Calculated properties

Ru(0001) bearing 1.0 terrace Cl per nm², etch step *RuO2 + *Cl → RuO2Cl(g) (the Ru is an adatom, and takes Cl from the terrace), cell area 1.01 nm² by transition-state theory on rev-vdW-DF2//r2SCAN+rVV10 (remark: not checked against measurements; a structure isn't fully relaxed; its electronic state is in doubt; the products lie above the transition state) -> log k (k in s⁻¹) for barrier crossing from the initial state at 25 °C -4.4, log k (k in s⁻¹) for barrier crossing from the initial state at 250 °C 3.4, log k (k in s⁻¹) for barrier crossing from the initial state at 600 °C 7.5
amorphous InGaZnO4 of low density (5.53 g/cm³), O atom (of a hydroxyl; neighbours Ga at 1.86 Å (which has 4 O), Ga at 1.90 Å (4 O); H at 1.033 Å; 1.03 Å from the defect) at interstitial H (charge +1; as a hydroxyl; nearest metals Ga at 2.3 Å, Ga at 2.3 Å, Zn at 2.5 Å, In at 2.9 Å and In at 3.0 Å) by HSE06 on r2SCAN geometries (remark: such values missed their lab check; a learned potential made the glass; includes a lasting rearrangement of the glass) -> ¹⁷O quadrupole coupling C_Q (eQV_zz/h) 7.09 MHz, asymmetry parameter of the nuclear quadrupole interaction 0.05